Task: estimate the DFT (r2SCAN) result for In2O3 (R-3) (+3.6% shear strain between [0001] and [11-20]).
Answer: conduction-band effective mass 0.21 m_0
Experimentally, unstrained In2O3 (Ia-3) has an electron mass of 0.3 m_e (density-of-states).

Q: What does DFT-PBEsol give for NaAg₃I₄ (No. 215) (biaxially strained by -0.75% in the (001) plane)?
A: The conduction-band effective mass is 0.21 m_0.

Task: estimate the DFT-PBE result for LuTaO₄ (No. 115) (remark: doubtful).
Answer: conduction-band effective mass 0.67 m_0

Task: estimate the DFT-PBE result for TiSO5 (Pnma) (+4.5% shear strain between [100] and [001]) (remark: doubtful).
Answer: conduction-band effective mass 1.14 m_0

Task: estimate the DFT (r2SCAN) result for Pb₃Sn₂S₄Se (No. 8).
Answer: conduction-band effective mass 0.13 m_0

Q: What does PW91 give for ZnSnO₃ (No. 161) (biaxially strained by -1.2% in the (0001) plane)?
A: The conduction-band effective mass is 0.18 m_0.

Q: What does DFT (r2SCAN) give for Cs₂TaNbO₆ (No. 25) (remark: doubtful)?
A: The conduction-band effective mass is 0.55 m_0.

Task: estimate the DFT (r2SCAN) result for CdZn3S4 (P3m1) (-1.2% uniaxial strain along [1-100]).
Answer: conduction-band effective mass 0.19 m_0

Q: What does DFT-PBE give for 10H-ZnS?
A: The conduction-band effective mass is 0.18 m_0.
Experimentally, ZnS (hexagonal (C6v)) has an electron mass of 0.28 m_e (single crystal).

Task: estimate the PBE+U result for PbSrTi₂O₆ (No. 99) (remark: doubtful).
Answer: conduction-band effective mass 0.77 m_0

Q: What does DFT (r2SCAN) give for SnPbHf₂O₆ (No. 38) (biaxially strained by +1% in the (010) plane)?
A: The conduction-band effective mass is 0.36 m_0.

Q: What does DFT (LDA) give for Ba2ZnBiSb (Ima2) (+2.4% biaxial strain in the (100) plane, other dimensions held)?
A: The conduction-band effective mass is 0.68 m_0.